DFT results

Crystal	Space group	System	Theory	Remark	Result	measured
bixbyite In2O3	Ia-3	interstitial As	r2SCAN with HSE06 band edges	a lower state may be missing; an unsure finite-size correction; the host's gap may be too narrow	transition level above valence band (+5/+3) 0.58 eV; transition level below conduction band (+5/+3) 2.03 eV	-
elemental silicon-I	-	pair made of an interstitial carbon atom and an interstitial oxygen atom, lowest formation energy configuration for each q	HSE06 hybrid DFT	-	transition level above valence band (+1/0) 0.37 eV; pressure coefficient of the transition level's height above the valence band (+1/0) -8 meV/GPa; pressure coefficient of the transition level's depth below the conduction band (+1/0) -10 meV/GPa	-
As_N in free-standing monolayer h-BN	-	-	r2SCAN+rVV10	such values missed their lab check	transition level above valence band (0/-1) 5.21 eV; transition level relative to the vacuum level (0/-1) -0.83 eV	-
4H-SiC	P63mc	Mo on Si's site, on the quasi-cubic site of Si, net spin 0 μB at charge +2 and 1 μB at charge +1	DD-r2SCAN	-	transition level above valence band (+2/+1) 0.64 eV; transition level below conduction band (+2/+1) 2.86 eV	-
beta-Ga2O3	C2/m	Ag on Ga's site, on the Ga site with 6 O neighbours at a mean 2.00 Å, net spin 1 μB at charge -1 and 0 μB at charge -2	HSE06 hybrid DFT	-	transition level above valence band (-1/-2) 3.41 eV; transition level below conduction band (-1/-2) 0.80 eV	-
ordered Hf0.5Zr0.5O2	Cmmm, #65	interstitial titanium atom	r2SCAN with HSE06 band edges	a lower state may be missing; less sure for a partly filled d or f shell; a charge may not be stable; the host's gap may be too narrow	transition level above valence band (+1/0) 4.70 eV; transition level below conduction band (+1/0) 0.60 eV; transition level above valence band (0/-1) 4.71 eV; transition level below conduction band (0/-1) 0.59 eV	-
Nb_Mo–H_ad defect pair in a free-standing trigonal-prismatic (2H) MoS2 monolayer	-	-	HSE06 hybrid DFT	depends on the cell's size; the same atoms are lower as another defect; such values missed their lab check	transition level above valence band (+1/0) -0.22 eV; transition level below conduction band (+1/0) 2.44 eV; transition level relative to the vacuum level (+1/0) -6.59 eV	-
cubic calcium difluoride	-	scandium at the calcium position	r2SCAN with HSE06 band edges	less sure for a partly filled d or f shell; the host's gap may be too narrow; this method missed its lab check	transition level above valence band (+1/0) 7.59 eV; transition level below conduction band (+1/0) 1.85 eV	-
free-standing monolayer phosphorene with an P adatom	-	-	HSE06 hybrid DFT	such values missed their lab check	transition level above valence band (+1/0) 0.61 eV; transition level below conduction band (+1/0) 0.99 eV; transition level relative to the vacuum level (+1/0) -4.85 eV; transition level above valence band (0/-1) 1.19 eV; transition level below conduction band (0/-1) 0.41 eV; transition level relative to the vacuum level (0/-1) -4.27 eV	-
molybdenum atom replacing hafnium in a free-standing 1T-HfS2 monolayer	-	-	HSE06 hybrid DFT	such values missed their lab check	transition level above valence band (+1/0) 0.34 eV; transition level below conduction band (+1/0) 1.85 eV; transition level relative to the vacuum level (+1/0) -6.72 eV; transition level above valence band (0/-1) 0.98 eV; transition level below conduction band (0/-1) 1.20 eV; transition level relative to the vacuum level (0/-1) -6.07 eV	-
Al7BN8	Cm, #8	tungsten at the aluminum position, ordered-alloy cell, site 4b, N coordination number 4, mean interatomic distance to these N atoms 1.90 Å	HSE06 hybrid DFT	spin-orbit coupling matters here, and is left out; less sure for a partly filled d or f shell; the host's gap may be too narrow	transition level above valence band (+3/+2) 2.12 eV; transition level below conduction band (+3/+2) 2.93 eV; transition level above valence band (+2/+1) 2.64 eV; transition level below conduction band (+2/+1) 2.41 eV; transition level above valence band (+1/0) 3.43 eV; transition level below conduction band (+1/0) 1.62 eV	-
Ti_Mo–H_ad defect pair in a free-standing trigonal-prismatic (2H) MoTe2 monolayer	-	-	HSE06 hybrid DFT	the same atoms are lower as another defect; such values missed their lab check	transition level above valence band (+1/0) -0.06 eV; transition level below conduction band (+1/0) 1.63 eV; transition level relative to the vacuum level (+1/0) -5.28 eV; transition level above valence band (0/-1) 0.64 eV; transition level below conduction band (0/-1) 0.93 eV; transition level relative to the vacuum level (0/-1) -4.57 eV	-
corundum (aluminum(III) oxide)	-	palladium at the aluminum position, lowest formation energy configuration for each q	DD-r2SCAN	not checked against measurements	transition level above valence band (0/-1) 4.37 eV; pressure coefficient of the transition level's height above the valence band (0/-1) 22 meV/GPa; pressure coefficient of the transition level's depth below the conduction band (0/-1) 28 meV/GPa	-
zinc-blende gallium monoarsenide	-	titanium at the gallium position, spin magnetic moments of 1 and 2 μB in charge states 0 and -1, respectively	r2SCAN meta-GGA	one charge would lose its carrier to a band; this method missed its lab check	transition level above valence band (0/-1) 0.99 eV; transition level below conduction band (0/-1) -0.03 eV	GaAs (F-43m): defect level above the valence band 1.29 eV (for Ti, acceptor (-/0), substitutional on cation site)
alpha-quartz silicon(IV) oxide	-	vacant silicon site, N↑ − N↓ equivalent to 1 μB at q = -1 and 0 μB at q = -2, higher-lying local minimum at q = -2	r2SCAN meta-GGA	one charge is never the lowest (negative U); this method missed its lab check	transition level above valence band (-1/-2) 3.45 eV; transition level below conduction band (-1/-2) 3.15 eV	-
ordered InAs0.25P0.75	P-43m, #215	interstitial sodium atom, chemically ordered alloy	DD-RSH-CAM + a hydrogenic model with r2SCAN's band mass	a lower state may be missing; this method missed its lab check	transition level above valence band (+1/0) 1.18 eV; transition level below conduction band (+1/0) 0.00 eV	-
interstitial O in amorphous In-Ga-Zn oxide (In:Ga:Zn = 1:3:2)	-	at a site where it rests at charge 0 as a peroxide ion, with O bonded to Ga at 1.87 Å, Zn at 2.07 Å, and O bonded to In at 2.19 Å, In at 2.25 Å	r2SCAN meta-GGA	a learned potential made the glass; not checked against measurements, and a related check on crystals missed; one site in one model	transition level above valence band (0/-2) 0.46 eV	-
rutile magnesium difluoride	-	interstitial oxygen atom	HSE06 hybrid DFT	a lower state may be missing; the guest may have taken a host atom's site; the host's gap may be too narrow; this method missed its lab check	transition level above valence band (-1/-2) 5.78 eV; transition level below conduction band (-1/-2) 3.68 eV	-
magnesium monoxide (MgO)	Fm-3m, #225	pair made of boron at the magnesium position and a vacant magnesium site, lowest formation energy configuration for each q	DD-r2SCAN	not checked against measurements	transition level above valence band (0/-1) 1.76 eV; pressure coefficient of the transition level's height above the valence band (0/-1) 1 meV/GPa; pressure coefficient of the transition level's depth below the conduction band (0/-1) 63 meV/GPa	-
palladium atom replacing sulfur in a free-standing 1T-SnS2 monolayer	-	-	HSE06 hybrid DFT	such values missed their lab check	transition level above valence band (+1/0) 0.77 eV; transition level below conduction band (+1/0) 1.75 eV; transition level relative to the vacuum level (+1/0) -6.67 eV; transition level above valence band (0/-1) 2.73 eV; transition level below conduction band (0/-1) -0.21 eV; transition level relative to the vacuum level (0/-1) -4.71 eV	-
interstitial Ru atom in a-SiO2 with an OH:Si ratio of 1:6	-	mean of per-cell minimum-energy sites	r2SCAN+rVV10 on r2SCAN geometries	not checked against measurements; the glass is a bond-switching model	transition level above valence band (+2/+1) 1.61 eV; transition level above valence band (+1/0) 3.24 eV; transition level above valence band (0/-1) 4.61 eV	-
wurtzite aluminium nitride	-	iridium at the aluminum position, lowest formation energy configuration for each q	HSE06 hybrid DFT	not checked against measurements	transition level above valence band (+1/0) 2.29 eV; pressure coefficient of the transition level's height above the valence band (+1/0) 7 meV/GPa; pressure coefficient of the transition level's depth below the conduction band (+1/0) 36 meV/GPa	-
V_Ge in free-standing monolayer GeSe (puckered)	-	-	HSE06 hybrid DFT	one charge is never the lowest in HSE06 (negative U); an unsure charge correction; such values missed their lab check	transition level above valence band (-1/-2) 1.12 eV; transition level below conduction band (-1/-2) 0.78 eV; transition level relative to the vacuum level (-1/-2) -3.99 eV	-
interstitial Si inside the layer of free-standing monolayer MoSi2N4	-	-	rev-vdW-DF2	the same atoms are lower as another defect; such values missed their lab check	transition level above valence band (+1/0) 0.26 eV; transition level below conduction band (+1/0) 1.50 eV; transition level relative to the vacuum level (+1/0) -5.32 eV; transition level above valence band (0/-1) 1.83 eV; transition level below conduction band (0/-1) -0.07 eV; transition level relative to the vacuum level (0/-1) -3.75 eV	-